Calculations on Sr6Se5 in C2/m with r2SCAN+rVV10 yield a formation energy of -2.13 eV/atom.
Calculations on Y2Ni15Ru2 in R-3m with DFT-r2SCAN yield a mean Bader basin volume (Y) of 13.9 Å³, a mean Bader basin volume (Ni) of 12.1 Å³ and a mean Bader basin volume (Ru) of 15.0 Å³.
Calculations on Sn4SbTe7 in P-3m1 with r2SCAN+rVV10 yield a permittivity at 633 nm (ε1) of 9.8 and a permittivity at 633 nm (ε2) of 31.
Calculations on Hf2GeSi in Amm2 with DFT-r2SCAN yield a formation energy of -0.75 eV/atom.
With r2SCAN+rVV10, we obtain for Ta2NbSe6 in C2/m a quadrupole coupling size (Nb) of 48.9 MHz and a highest NQR line (Nb) of 7.81 MHz.
With r2SCAN+rVV10, we obtain for SrSn2Se4 in Pnma a mean Bader basin volume (Sr) of 20.2 Å³, a mean Bader basin volume (Sn) of 23.1 Å³ and a mean Bader basin volume (Se) of 40.3 Å³.
With DFT-r2SCAN, we obtain for intermetallic La$_3$Pd$_4$Sn$_7$ in C2/m a bulk modulus of 83 GPa.
Calculations on Pd9Ag2Au in P4/mmm with DFT-r2SCAN yield a states at the Fermi level of 1.12 per eV per atom.
With DFT-r2SCAN, we obtain for ordered Ta$_{0.5}$Nb$_{0.5}$Pd$_2$ in Pmmm a volume of 15.6 Å³/atom.
Calculations on potassium cadmium chromium chloride (K$_2$CdCrCl$_6$) in P2$_1$/c with r2SCAN+U+rVV10 yield a site moments (Cr) of 3.46 μB.
Calculations on RaIr4S8 in C2/m with DFT-r2SCAN yield a r2SCAN gap without the coupling of 0.97 eV.
With DFT-r2SCAN, we obtain for yttrium ruthenium gallium carbide (YRu$_2$Ga$_2$C) in P4/mmm a nearest neighbours (Ru–C) of 2.04 Å, a nearest neighbours (Ga–Ga) of 2.41 Å and a nearest neighbours (Y–C) of 2.75 Å.
Calculations on Na$_2$B$_2$S$_5$ in Pnma with DFT-r2SCAN yield a distance to the next valence band of 0.00 eV.
Calculations on ordered Sr$_{0.25}$Ca$_{0.75}$Zn$_2$ in P3m1 with DFT-r2SCAN yield an electrons per atom (filled shells, Zn 3d) of 10 and a band centre from the Fermi level (filled shells, Zn 3d) of -7.31 eV.
Calculations on C$_{10}$H$_{10}$FN$_2$O$_2$V in C2/c with r2SCAN+rVV10 yield a mean Bader basin volume (N) of 12.5 Å³, a mean Bader basin volume (H) of 5.6 Å³, a mean Bader basin volume (V) of 7.4 Å³, a mean Bader basin volume (C) of 10.6 Å³, a mean Bader basin volume (O) of 18.3 Å³ and a mean Bader basin volume (F) of 15.9 Å³.
With DFT-r2SCAN, we obtain for lithium lanthanum platinum germanide (LiLa$_2$Pt$_4$Ge$_3$) in P$\bar{4}$m2 an electrons per atom (filled shells, La 5d) of 2.1, a band centre from the Fermi level (filled shells, La 5d) of -2.73 eV, an electrons per atom (filled shells, La 4f) of 0.2, a band centre from the Fermi level (filled shells, La 4f) of -2.16 eV, an electrons per atom (filled shells, Pt 5d) of 9.0 and a band centre from the Fermi level (filled shells, Pt 5d) of -3.63 eV.